DFT results

tetragonal Pt3Zr5 in P-4m2; SCAN; density of states within about 0.4 eV of the Fermi energy 0.680 states/eV per atom